Calculated properties

| Compound | System | Functional | Remark | Result |
|---|---|---|---|---|
| gaseous GaCpMe2 | name: (cyclopentadienyl)dimethylgallium | r2SCAN-D4//ωB97X-D3(BJ) | not checked against measurements | vertical ionization potential 8.10 eV; first adiabatic ionization energy 7.61 eV; adiabatic electron affinity EA_ad (anion undergoes rearrangement) 0.24 eV; vertical detachment energy of the rearranged anion 1.24 eV |
| gaseous TeHBr | name: bromohydridotellurium | CCSD(T)//ωB97X-D3(BJ) | not checked against measurements | vertical ionization potential 8.77 eV; first adiabatic ionization energy 8.76 eV; electron affinity (vertical) 0.76 eV; adiabatic electron affinity E<sub>ea</sub> 1.79 eV; VDE of the anion 2.54 eV |
| gaseous StBu | name: tert-butanethiyl radical | r2SCAN-D4//ωB97X-D3(BJ) | not checked against measurements | vertical ionization potential 8.65 eV; adiabatic ionisation potential (AIP) for forming the rearranged cation 6.24 eV; electron affinity (vertical) 1.86 eV; VDE of the anion 1.99 eV |
| gaseous SeO2F2 | name: difluorodioxoselenium | ωB97M-V//ωB97X-D3(BJ) | not checked against measurements | vertical ionization potential 13.21 eV; first adiabatic ionization energy 12.63 eV; electron affinity (vertical) 0.86 eV; VDE of the anion 5.01 eV |